According to LAK + Landauer transport, B impurity at the hcp Ru (101̄3)[12̄10] symmetric tilt GB (solute in interstitial positions, 2.25 per nm² of boundary area) (remark: the same calculation in r2SCAN missed its lab check on pure metals' clean boundaries; may not be converged) has a segregation-induced change in GB specific resistance of 0.034 fΩ m², a resistance-area product of 0.353 fΩ m², an electron reflection coefficient R (mean) of 38.4 % and a Landauer conductance per unit area of 1.087 ×10¹⁵ S/m².
According to r2SCAN+rVV10, aniline adsorbed on chlorinated rutile TiO2(110), with 2.6 terminal Cl and 2.6 bridging Cl per nm² (adsorbed as the whole molecule, 0.87 per square nanometre) (remark: not checked against measurements; depends on the slab's thickness) has an adsorption energy E_ads (negative = exothermic) of -1.69 eV.
According to r2SCAN with semicore states, an O atom (bonded to 2 In, 1 Ga and 1 Zn at 1.84 to 2.32 Å) in low-density amorphous structure of InGaZnO₄ at 5.53 grams per cubic centimetre (non-defective cell, melt-quench realization 2) (remark: such values missed their lab check; a learned potential made the glass) has a C_Q (e²qQ/h) of ¹⁷O of 3.96 MHz.
At the r2SCAN+rVV10 level, polar orthorhombic (Pca21) Hf0.5Zr0.5O2 with Sc on 6.25% of the cation sites and compensating vacancies on 1.56% of the O sites (clamped to the polar phase's (001) plane at -2% biaxial strain, in its own lowest orientation, one quasi-random Hf15Zr15Sc2O63 cell) (remark: not checked against measurements) shows a short lattice constant of the pseudocubic cell of 4.939 Å, an intermediate axis length of the pseudocubic unit cell of 5.136 Å and a longest pseudocubic lattice constant of 5.265 Å.
According to rev-vdW-DF2, AlCl3* → AlCl2* + Cl* on W(110) (remark: this method missed its lab check; it probably has a faster way to split) has an activation energy from the adsorbed reactant of 0.02 eV and an energy of the activated complex relative to the reactant in the gas phase of -2.43 eV.
At the HSE06 level, boron incorporated on the silicon sublattice paired with carbon incorporated on the oxygen sublattice in alpha-quartz silicon dioxide in P3₂21, No. 154 (charge 0, spin 1/2, about C1 symmetry, nucleus: O with 1 B at 1.36 Å and 1 Si at 1.62 Å, 2.55 Å from the atom with the most spin) shows a principal component of A(¹⁷O) with the smallest absolute value of -4.91 MHz, a ¹⁷O principal hyperfine coupling constant (middle by magnitude) of -5.22 MHz, a ¹⁷O principal hyperfine coupling constant (largest in magnitude) of -15.4 MHz and a core contribution to the ¹⁷O Fermi contact term of 2.50 MHz.
According to B3LYP-D4/C-PCM, the fourth transition state in the aqueous cleavage of the Si-Si bond of SiH2-SiH2 in the ring SiH2(SiH2)4 (a cluster model of amorphous silicon) by F⁻ (3 further explicit waters, etchant at 1 mol/L, associative path; at this point: H transfer) has a Si–Si distance to the leaving group of 4.209 Å and an unsigned wavenumber of the imaginary mode of 947 cm^-1.
At the CCSD(T)//ωB97X-D3(BJ) level, gaseous CrO2H2 (name: dihydridodioxochromium) (remark: not checked against measurements; a large triples correction) shows a vertical photodetachment energy of the anion of 3.26 eV.